Relaxed structures from a DFT study of interstitial H near the interface of Al2O3 on Si(001)

They can include metastable forms and reference structures, such as a clean host or a free molecule. Learned potentials proposed many of the starting structures, and made any amorphous part.

A periodic cell (Al54H5O93Si104, net moment 1 μB), relaxed in r2SCAN:
256
Lattice="10.8885 0 0 0 10.8885 0 0.0498 0.3116 31.9149" pbc="T T T"
O 1.442 4.223 0.032
O 4.025 7.061 0.116
Si 0.232 5.281 0.538
Si 5.992 10.415 0.502
Si 8.359 2.563 0.56
Si 5.103 5.896 0.551
Si 7.72 8.743 0.65
Si 10.687 0.422 0.703
Si 2.551 3.171 0.715
Si 3.038 8.225 0.732
Si 1.374 6.94 1.828
Si 6.855 1.318 1.853
Si 9.555 4.149 1.884
Si 6.794 6.954 1.859
Si 9.48 9.674 1.895
Si 1.419 1.532 1.979
Si 4.095 4.32 2
Si 4.302 9.658 2.012
Si 5.501 2.814 3.17
Si 8.193 5.568 3.18
Si 0.019 8.29 3.191
Si 2.828 0.131 3.251
Si 10.879 2.837 3.34
Si 2.696 5.636 3.333
Si 8.192 0.114 3.364
Si 5.528 8.248 3.392
Si 4.142 1.511 4.62
Si 6.842 4.191 4.562
Si 9.544 6.933 4.584
Si 1.403 9.649 4.571
Si 9.55 1.478 4.702
Si 1.369 4.224 4.666
Si 4.092 6.937 4.695
Si 6.867 9.619 4.728
Si 0.055 0.1 5.984
Si 5.473 0.131 6.013
Si 2.754 2.847 5.988
Si 8.175 2.863 6
Si 5.476 5.533 5.968
Si 10.893 5.587 5.997
Si 2.731 8.311 6.003
Si 8.229 8.255 6.036
Si 4.117 4.198 7.346
Si 1.397 1.47 7.356
Si 6.834 1.492 7.378
Si 9.541 4.216 7.364
Si 1.382 6.939 7.366
Si 6.83 6.889 7.359
Si 9.593 9.64 7.364
Si 4.095 9.655 7.369
Si 2.736 0.11 8.735
Si 8.219 0.115 8.712
Si 0.014 2.829 8.707
Si 5.459 2.851 8.72
Si 2.758 5.559 8.701
Si 8.189 5.556 8.738
Si 0.038 8.296 8.736
Si 5.464 8.269 8.707
Si 1.381 4.197 10.05
Si 4.101 1.478 10.062
Si 9.556 1.47 10.114
Si 6.832 4.188 10.093
Si 4.113 6.903 10.091
Si 9.545 6.952 10.074
Si 1.377 9.644 10.123
Si 6.85 9.628 10.054
Si 5.505 0.135 11.372
Si 2.711 2.807 11.398
Si 0.024 5.581 11.383
Si 2.735 8.251 11.442
Si 8.156 2.81 11.464
Si 5.517 5.572 11.455
Si 8.191 8.287 11.455
Si 10.901 10.995 11.504
Si 4.131 4.135 12.694
Si 9.527 4.25 12.721
Si 4.16 9.651 12.682
Si 1.383 1.487 12.844
Si 1.346 6.898 12.81
Si 6.815 1.418 12.857
Si 6.886 6.926 12.867
Si 9.498 9.642 12.881
Si 2.785 5.472 14
Si 5.402 2.783 14.139
Si 10.823 2.906 14.07
Si 5.51 8.384 14.095
Si 2.83 10.945 14.065
Si 8.254 5.538 14.221
Si 10.847 8.237 14.198
Si 8.133 10.988 14.317
Si 4.082 6.972 15.234
Si 1.429 4.149 15.38
Si 1.408 9.645 15.391
Si 9.479 1.633 15.55
Si 6.806 4.114 15.463
Si 4.081 1.407 15.568
Si 9.572 6.878 15.723
Si 6.727 9.613 15.749
Si 0.447 0.584 16.442
Si 5.621 5.812 16.497
Si 2.155 2.245 16.563
Si 2.64 8.121 16.64
Si 0.523 5.769 16.772
Si 7.898 2.7 17.012
Si 5.575 0.374 17.105
Si 7.943 8.033 17.061
O 1.561 6.99 17.23
O 6.797 6.736 17.422
O 6.933 1.353 17.525
H 4.864 5.304 17.675
O 3.588 8.707 17.8
H 0.135 0.274 17.869
O 2.263 2.35 18.236
O 0.456 5.006 18.231
O 8.156 3.401 18.424
O 8.412 8.661 18.481
O 5.212 0.302 18.764
Al 1.184 3.622 19.238
Al 6.375 6.209 19.186
Al 1.684 0.854 19.275
O 1.555 10.031 19.31
Al 6.999 0.881 19.417
O 2.629 4.703 19.534
O 5.446 7.622 19.544
Al 3.751 8.284 19.466
O 8.767 0.605 19.579
O 0.408 2.057 19.682
Al 1.21 6.069 19.7
O 5.62 4.731 19.751
O 7.966 5.699 19.76
O 2.27 7.489 20.021
Al 8.624 9.652 19.974
Al 7.499 3.859 20.072
O 10.714 7.209 20.091
O 6.556 2.294 20.33
Al 0.882 8.791 20.366
O 6.894 10.183 20.438
O 2.973 1.043 20.503
Al 4.054 4.501 20.515
Al 4.492 11.02 20.464
Al 9.849 1.623 20.556
O 0.434 4.682 20.602
Al 9.108 6.703 20.652
O 4.323 9.33 20.782
O 10.186 9.653 20.798
O 9.045 3.159 21.032
Al 6.08 8.546 21.045
O 8.108 8.149 21.141
O 4.207 3.109 21.614
O 6.088 6.763 21.805
O 5.187 0.76 21.997
O 10.569 0.986 22.044
Al 2.92 1.909 22.041
O 3.455 5.536 21.951
Al 5.873 2.507 22.063
O 6.966 4.09 22.07
Al 10.46 4.553 22.098
O 1.385 9.238 22.122
O 9.049 5.709 22.179
O 1.605 3.103 22.358
Al 10.65 10.074 22.514
Al 4.653 6.524 22.743
Al 8.402 3.084 22.764
O 6.268 9.143 22.818
O 7.386 1.685 22.871
Al 2.197 4.678 22.885
Al 7.171 5.724 22.883
Al 8.235 8.479 22.945
Al 6.694 10.931 22.897
O 0.743 5.656 23.039
O 10.019 8.318 23.197
O 2.212 0.905 23.303
O 10.09 3.275 23.344
O 3.981 7.994 23.317
O 8.406 10.26 23.259
Al 0.497 1.902 23.422
Al 2.44 8.822 23.425
O 5.524 5.574 23.946
O 5.396 2.812 24.033
Al 0.059 7.031 23.968
O 7.718 7.106 23.97
O 10.815 10.812 24.248
Al 5.007 9.209 24.3
O 2.976 4.179 24.377
O 7.967 4.16 24.42
O 5.761 10.868 24.52
O 1.488 7.881 24.595
H 7.122 3.771 24.702
Al 4.696 4.269 24.685
O 3.213 9.799 24.756
Al 9.192 10.502 24.848
Al 2.117 0.482 25.064
Al 5.085 1.456 25.103
O 1.039 2.125 25.227
O 10.274 6.157 25.356
Al 8.92 5.076 25.646
O 3.442 1.635 25.67
Al 7.415 7.671 25.651
O 5.732 8.289 25.653
O 8.564 9.053 25.678
Al 2.308 3.213 25.831
O 8.58 0.617 26.195
Al 2.035 8.486 26.208
O 7.71 6.062 26.438
O 4.48 4.37 26.468
O 1.859 4.951 26.513
O 1.446 10.266 26.451
O 5.897 2.043 26.575
O 9.905 4.222 26.835
O 3.49 7.455 26.773
Al 0.314 5.77 26.942
Al 3.383 5.723 27.077
Al 7.371 1.372 27.192
O 0.829 7.545 27.185
Al 5.197 8.11 27.421
Al 8.24 9.755 27.351
O 2.727 2.914 27.742
Al 4.722 2.88 27.677
O 7.289 8.271 27.661
Al 0.421 10.854 27.778
Al 9.696 2.972 28.019
O 9.942 9.717 27.951
O 7.98 2.657 28.182
Al 7.628 6.576 28.175
O 7.062 10.881 28.213
O 5.677 6.549 28.276
O 10.629 1.512 28.357
O 4.703 9.431 28.375
O 9.475 6.851 28.481
Al 10.65 8.133 28.481
O 0.556 5.227 28.694
O 4.436 1.359 28.758
Al 2.706 1.539 28.949
O 5.611 3.79 28.944
Al 1.929 4.188 28.941
O 3.329 5.287 28.855
O 1.814 10.93 28.955
Al 5.461 10.759 29.128
O 7.98 5.224 29.303
Al 5.014 5.41 29.431
Al 7.287 3.64 29.541
Al 9.839 5.401 29.628
O 9.934 3.516 29.697
O 1.659 2.674 29.916
O 0.553 8.59 29.889
Al 10.858 2.066 30.22
Al 1.407 9.933 30.401
O 5.7 10.92 30.843
O 5.537 5.539 31.048
O 0.401 0.418 31.051
O 7.543 3.143 31.152
O 10.306 6.019 31.17
H 8.186 8.675 31.177
O 2.633 9.582 31.506
H 3.421 2.857 31.552
O 9.783 1.97 31.889

A periodic cell (Al54H5O93Si104, net moment 1 μB), relaxed in r2SCAN:
256
Lattice="10.8885 0 0 0 10.8885 0 0.0498 0.3116 31.9149" pbc="T T T"
O 4.078 7.122 0.083
Si 0.23 5.386 0.52
Si 6.04 10.426 0.53
Si 8.384 2.574 0.57
Si 2.604 3.266 0.628
Si 5.147 5.962 0.566
Si 7.777 8.78 0.65
Si 10.706 0.437 0.686
Si 3.085 8.29 0.684
Si 1.43 7 1.799
Si 6.885 1.348 1.862
Si 1.451 1.612 1.892
Si 9.621 4.155 1.86
Si 6.848 7 1.856
Si 9.523 9.708 1.903
Si 4.112 4.388 1.982
Si 4.334 9.696 2.008
Si 5.523 2.858 3.14
Si 8.257 5.602 3.144
Si 2.866 0.21 3.193
Si 0.064 8.329 3.175
Si 0.051 2.87 3.317
Si 2.72 5.684 3.319
Si 8.233 0.149 3.359
Si 5.567 8.285 3.382
Si 6.89 4.234 4.521
Si 1.453 9.713 4.525
Si 4.174 1.559 4.593
Si 9.592 6.965 4.561
Si 9.599 1.513 4.678
Si 1.409 4.267 4.651
Si 4.132 6.974 4.677
Si 6.907 9.659 4.714
Si 5.528 5.573 5.934
Si 0.105 0.141 5.954
Si 5.51 0.18 5.979
Si 2.8 2.893 5.963
Si 8.223 2.906 5.961
Si 0.046 5.63 5.974
Si 8.277 8.291 6.005
Si 2.777 8.368 5.962
Si 1.447 1.511 7.322
Si 6.883 1.534 7.336
Si 4.169 4.24 7.312
Si 9.584 4.257 7.33
Si 6.881 6.93 7.324
Si 1.434 6.986 7.323
Si 4.141 9.702 7.333
Si 9.641 9.679 7.326
Si 2.787 0.154 8.694
Si 8.268 0.157 8.663
Si 0.065 2.872 8.667
Si 5.512 2.892 8.68
Si 2.814 5.611 8.655
Si 8.237 5.599 8.698
Si 0.09 8.336 8.695
Si 5.516 8.316 8.664
Si 4.157 1.516 10.02
Si 1.443 4.244 10.004
Si 4.168 6.951 10.048
Si 9.601 6.986 10.029
Si 6.905 9.675 10.014
Si 9.602 1.512 10.065
Si 6.88 4.237 10.05
Si 1.431 9.687 10.077
Si 5.557 0.178 11.339
Si 0.084 5.622 11.339
Si 0.062 0.15 11.446
Si 2.781 2.858 11.353
Si 8.207 2.859 11.41
Si 5.567 5.621 11.414
Si 2.795 8.301 11.397
Si 8.244 8.321 11.405
Si 4.194 4.185 12.665
Si 9.573 4.295 12.667
Si 4.221 9.688 12.654
Si 1.446 1.525 12.774
Si 6.865 1.482 12.809
Si 1.42 6.937 12.758
Si 6.94 6.967 12.824
Si 9.558 9.677 12.814
Si 10.883 2.945 14.003
Si 2.856 5.522 13.979
Si 2.892 11.002 14.027
Si 5.485 2.866 14.131
Si 0.029 8.281 14.133
Si 5.56 8.41 14.077
Si 8.312 5.573 14.183
Si 8.18 11.018 14.228
Si 4.194 6.952 15.249
Si 1.462 4.201 15.326
Si 1.491 9.668 15.338
Si 9.552 1.625 15.444
Si 4.118 1.498 15.529
Si 6.879 4.192 15.495
Si 9.626 6.947 15.641
Si 6.798 9.678 15.684
Si 0.515 0.601 16.372
Si 2.17 2.307 16.535
Si 5.738 5.884 16.631
Si 2.716 8.127 16.589
Si 0.544 5.821 16.712
Si 8.036 2.693 16.936
Si 5.618 0.447 17.024
Si 8.004 8.088 16.988
O 1.6 7.024 17.141
O 6.878 6.906 17.286
O 7.008 1.386 17.462
H 0.191 0.344 17.814
H 4.973 5.32 17.763
O 3.61 8.7 17.801
O 2.138 2.403 18.208
O 0.451 5.069 18.174
O 8.487 3.319 18.346
O 8.567 8.718 18.363
O 5.214 0.4 18.686
Al 1.599 0.875 19.225
Al 0.981 3.638 19.229
Al 7.037 0.838 19.318
O 1.504 10.05 19.319
Al 3.724 8.223 19.448
O 8.793 0.568 19.556
O 0.343 2.043 19.723
O 2.392 4.647 19.722
Al 1.108 6.056 19.738
O 5.415 7.55 19.663
O 5.274 4.692 19.87
O 7.907 5.545 19.859
Al 8.659 9.576 19.896
Al 7.854 3.723 19.964
O 2.227 7.465 20.009
O 6.671 2.349 20.138
Al 6.227 6.068 20.098
O 10.669 7.231 20.113
O 6.931 10.116 20.238
Al 4.389 0.215 20.332
Al 0.85 8.788 20.364
O 2.88 1.117 20.477
O 0.074 4.729 20.504
Al 9.837 1.507 20.619
O 4.272 9.414 20.647
Al 3.813 4.423 20.675
Al 9.144 6.539 20.73
O 10.153 9.629 20.815
Al 6.009 8.732 20.92
O 9.071 3.042 21.138
O 8.082 8.044 21.09
O 5.312 0.749 21.76
Al 5.919 2.507 21.777
O 4.144 3.018 21.759
O 6.136 6.535 21.843
Al 2.68 1.974 22.025
O 10.534 0.893 22.09
O 6.908 4.032 22.079
O 3.405 5.511 22.087
O 1.339 9.196 22.141
Al 10.554 4.381 22.173
O 1.487 3.288 22.263
O 9.076 5.598 22.283
Al 10.588 9.993 22.537
O 6.176 9.141 22.699
Al 4.675 6.466 22.794
O 7.29 1.713 22.893
Al 8.342 3.127 22.888
Al 8.161 8.419 22.884
Al 6.641 10.947 22.864
Al 2.185 4.688 23.067
O 0.721 5.633 23.088
Al 7.214 5.551 23.106
O 9.953 8.291 23.209
O 8.298 10.21 23.246
O 2.022 0.98 23.306
O 3.962 7.953 23.255
Al 2.399 8.729 23.417
O 10.059 3.134 23.461
Al 0.279 1.681 23.63
Al 10.86 6.984 23.994
O 7.624 7.132 23.985
O 5.464 5.599 24.076
Al 4.94 9.201 24.243
O 10.65 10.809 24.288
O 5.523 2.919 24.39
H 6.474 3.184 24.432
O 7.895 4.265 24.358
O 2.985 4.059 24.486
O 5.715 10.866 24.454
O 1.439 7.835 24.615
O 3.196 9.826 24.596
Al 4.656 4.375 24.937
Al 9.024 10.479 24.862
Al 2.149 0.422 25.054
Al 5.097 1.387 25.229
O 0.973 1.986 25.379
O 10.192 6.127 25.377
O 3.434 1.567 25.531
Al 8.805 5.059 25.636
O 5.606 8.294 25.641
Al 7.306 7.675 25.672
O 8.469 9.043 25.717
Al 2.242 3.112 25.937
O 8.442 0.624 26.193
Al 1.902 8.374 26.276
O 1.435 10.178 26.425
O 1.754 4.889 26.534
O 7.634 6.082 26.476
O 4.439 4.452 26.674
O 5.791 1.933 26.753
O 9.814 4.263 26.896
O 3.359 7.388 26.878
Al 0.23 5.689 26.969
O 0.677 7.483 27.201
Al 7.327 1.354 27.306
Al 3.187 5.645 27.276
Al 5.087 8.102 27.442
Al 8.166 9.73 27.397
O 2.809 2.751 27.639
O 7.148 8.28 27.649
Al 0.388 10.876 27.72
Al 4.646 2.859 27.816
O 9.9 9.734 27.939
Al 9.646 3.005 28.068
O 7.931 2.669 28.247
Al 7.51 6.599 28.21
O 7.042 10.855 28.312
O 10.542 1.511 28.363
O 5.578 6.571 28.363
O 4.624 9.466 28.358
Al 10.568 8.144 28.513
O 9.298 6.97 28.62
O 0.468 5.362 28.813
O 1.755 10.981 28.914
O 4.385 1.366 28.961
Al 2.643 1.605 28.961
O 5.543 3.794 29.045
O 3.196 5.261 29.081
Al 5.394 10.751 29.185
O 7.901 5.224 29.314
Al 4.943 5.412 29.512
Al 7.218 3.65 29.593
O 9.921 3.557 29.734
Al 9.702 5.478 29.66
Al 1.69 4.533 29.764
O 1.585 2.716 29.93
O 0.582 8.587 29.86
Al 10.801 2.038 30.192
Al 1.415 9.953 30.351
O 5.724 10.863 30.882
O 0.39 0.406 31.034
O 5.571 5.551 31.091
O 7.536 3.17 31.191
O 10.234 6.088 31.198
H 8.234 8.72 31.173
H 3.479 3.013 31.44
O 2.664 9.622 31.445
O 1.582 4.707 31.647
O 9.773 1.96 31.863

A periodic cell (Al54H5O93Si104, charge -1), relaxed in r2SCAN:
256
Lattice="10.8885 0 0 0 10.8885 0 0.0498 0.3116 31.9149" pbc="T T T"
O 9.708 1.683 -0.003
O 1.392 4.217 0.081
O 4.002 7.108 0.126
Si 0.189 5.279 0.54
Si 5.076 5.928 0.511
Si 5.997 10.405 0.493
Si 8.35 2.584 0.566
Si 7.732 8.747 0.648
Si 10.677 0.458 0.669
Si 2.526 3.172 0.69
Si 3.007 8.263 0.734
Si 6.846 1.328 1.839
Si 1.352 6.952 1.807
Si 6.781 6.964 1.837
Si 9.536 4.159 1.905
Si 9.489 9.698 1.874
Si 1.409 1.543 1.969
Si 4.085 4.332 1.957
Si 4.297 9.677 2.008
Si 5.494 2.836 3.141
Si 2.825 0.153 3.237
Si 8.178 5.59 3.172
Si 0.017 8.313 3.173
Si 8.193 0.131 3.34
Si 10.88 2.852 3.334
Si 2.692 5.65 3.298
Si 5.528 8.263 3.373
Si 6.832 4.211 4.544
Si 4.139 1.54 4.596
Si 1.371 4.247 4.643
Si 9.538 6.96 4.562
Si 1.402 9.669 4.551
Si 9.547 1.494 4.684
Si 4.088 6.95 4.666
Si 6.869 9.639 4.702
Si 5.473 5.558 5.948
Si 0.057 0.122 5.964
Si 5.477 0.159 5.982
Si 2.757 2.877 5.967
Si 8.176 2.888 5.976
Si 10.896 5.615 5.967
Si 2.735 8.332 5.976
Si 8.232 8.285 6.015
Si 1.399 1.499 7.328
Si 4.119 4.226 7.326
Si 9.546 4.245 7.332
Si 6.832 6.92 7.332
Si 1.385 6.965 7.337
Si 4.101 9.683 7.336
Si 9.596 9.667 7.342
Si 6.836 1.518 7.35
Si 2.745 0.141 8.703
Si 8.224 0.147 8.687
Si 0.021 2.863 8.68
Si 5.467 2.883 8.694
Si 2.765 5.594 8.678
Si 8.198 5.589 8.707
Si 0.047 8.325 8.709
Si 5.473 8.307 8.681
Si 4.111 1.51 10.031
Si 1.391 4.232 10.024
Si 9.557 6.981 10.046
Si 6.857 9.668 10.034
Si 9.562 1.507 10.082
Si 6.84 4.228 10.061
Si 4.126 6.942 10.062
Si 1.388 9.675 10.088
Si 5.512 0.178 11.361
Si 2.735 2.85 11.377
Si 8.168 2.858 11.434
Si 0.035 5.616 11.365
Si 5.529 5.613 11.433
Si 2.755 8.296 11.418
Si 8.205 8.322 11.432
Si 0.022 0.139 11.467
Si 4.154 4.179 12.681
Si 9.531 4.293 12.702
Si 4.176 9.688 12.674
Si 1.398 1.519 12.799
Si 6.821 1.485 12.831
Si 1.373 6.936 12.778
Si 6.897 6.968 12.847
Si 9.516 9.681 12.848
Si 10.837 2.941 14.044
Si 2.819 5.523 13.997
Si 5.526 8.423 14.1
Si 2.846 10.996 14.059
Si 5.436 2.865 14.158
Si 8.266 5.575 14.223
Si 10.874 8.279 14.168
Si 8.144 0.149 14.268
Si 1.438 4.191 15.345
Si 4.144 6.974 15.254
Si 1.432 9.68 15.374
Si 9.492 1.662 15.508
Si 6.812 4.202 15.523
Si 4.09 1.477 15.558
Si 9.593 6.942 15.684
Si 6.763 9.689 15.712
Si 0.445 0.608 16.417
Si 2.144 2.29 16.567
Si 5.679 5.91 16.646
Si 2.677 8.144 16.618
Si 0.523 5.804 16.742
Si 7.942 2.735 17.019
Si 7.972 8.109 17.025
Si 5.587 0.436 17.09
O 1.57 7.023 17.14
O 6.839 6.924 17.263
O 6.967 1.384 17.486
H 0.126 0.324 17.843
H 4.891 5.362 17.766
O 3.61 8.71 17.794
O 2.176 2.372 18.225
O 0.464 5.022 18.172
O 8.273 3.375 18.435
O 8.53 8.759 18.387
O 5.185 0.38 18.712
Al 1.647 0.863 19.298
Al 1.057 3.628 19.27
O 1.521 10.042 19.267
Al 7.037 0.899 19.398
Al 3.75 8.28 19.466
O 8.798 0.615 19.581
O 2.491 4.67 19.639
O 5.449 7.632 19.616
O 0.37 2.036 19.726
Al 1.171 6.058 19.737
O 5.385 4.725 19.809
O 7.902 5.64 19.821
Al 8.658 9.65 19.931
O 10.698 7.238 20.023
O 2.262 7.478 19.98
Al 7.619 3.784 20.119
Al 6.24 6.161 20.076
O 6.563 2.302 20.283
Al 0.874 8.791 20.342
O 6.905 10.179 20.28
Al 4.48 0.235 20.434
O 2.941 1.088 20.486
O 0.222 4.709 20.514
Al 9.837 1.581 20.647
Al 3.905 4.453 20.627
Al 9.124 6.665 20.63
O 4.292 9.427 20.702
O 10.196 9.66 20.806
Al 6.029 8.736 20.981
O 9.06 3.12 21.092
O 8.09 8.14 21.062
O 4.182 3.051 21.654
O 6.116 6.607 21.823
O 5.25 0.757 21.951
Al 2.852 1.947 22.042
O 6.953 4.08 21.988
O 10.56 0.936 22.117
Al 5.877 2.532 22.104
Al 10.477 4.537 22.121
O 3.452 5.499 22.055
O 1.415 9.168 22.092
O 9.098 5.746 22.159
O 1.566 3.177 22.305
Al 10.701 10.015 22.544
O 6.243 9.171 22.726
O 7.42 1.686 22.86
Al 8.379 3.14 22.87
Al 4.718 6.357 22.901
Al 8.24 8.487 22.871
Al 7.305 5.64 23.02
O 0.748 5.67 22.982
Al 6.694 10.96 22.957
Al 2.209 4.674 23.054
O 10.019 8.291 23.145
O 2.123 0.925 23.241
O 4.03 7.892 23.301
O 8.384 10.239 23.302
Al 0.501 1.953 23.414
O 10.116 3.252 23.355
Al 2.445 8.659 23.394
O 7.699 7.204 23.933
Al 10.878 6.966 23.959
O 5.431 2.77 24.062
O 5.671 5.537 24.086
O 8.035 4.407 24.16
Al 4.963 9.189 24.267
O 10.871 10.64 24.298
O 2.863 4.172 24.52
O 5.717 10.836 24.498
O 1.46 7.782 24.584
O 3.163 9.75 24.623
Al 9.209 10.48 24.876
Al 1.99 0.356 24.981
Al 4.983 1.415 25.067
Al 5.799 4.148 25.142
O 0.958 2.028 25.229
O 10.227 6.066 25.334
O 3.336 1.468 25.566
Al 8.773 4.984 25.636
Al 7.413 7.725 25.616
O 5.715 8.313 25.639
Al 2.341 3.055 25.749
O 8.581 9.066 25.742
O 8.571 0.653 26.171
H 7.071 3.864 26.161
Al 1.967 8.386 26.213
O 7.756 6.19 26.436
O 4.592 4.326 26.522
O 1.442 10.163 26.463
O 5.732 1.867 26.621
O 1.81 4.827 26.718
O 3.459 7.397 26.719
O 9.825 4.193 26.84
Al 3.428 5.637 26.948
Al 0.23 5.711 26.907
Al 7.309 1.367 27.142
O 0.738 7.491 27.176
Al 5.187 8.111 27.412
Al 8.223 9.751 27.402
O 2.795 2.812 27.647
Al 4.717 2.861 27.725
O 7.216 8.318 27.706
Al 0.418 10.848 27.745
Al 9.611 2.939 28.005
O 9.935 9.73 27.994
O 7.92 2.565 28.244
Al 7.594 6.615 28.179
O 7.039 10.883 28.206
O 10.617 1.515 28.32
O 5.666 6.546 28.262
O 4.65 9.417 28.378
Al 10.629 8.125 28.507
Al 1.875 4.231 28.636
O 9.372 6.945 28.625
O 0.443 5.26 28.7
O 3.322 5.264 28.775
O 4.425 1.351 28.872
Al 2.701 1.556 28.932
O 1.795 10.954 28.944
O 5.587 3.757 29.01
Al 5.441 10.743 29.109
O 7.942 5.2 29.258
Al 4.977 5.394 29.382
Al 7.27 3.619 29.546
Al 9.771 5.409 29.625
O 9.863 3.494 29.691
O 1.638 2.759 29.788
O 0.588 8.583 29.893
Al 10.881 2.103 30.13
Al 1.402 9.96 30.375
O 5.721 10.856 30.84
O 0.398 0.471 31.026
O 5.491 5.59 31.01
O 7.507 3.211 31.198
O 10.227 5.992 31.202
H 8.198 8.681 31.18
H 3.358 2.841 31.517
O 2.585 9.649 31.548
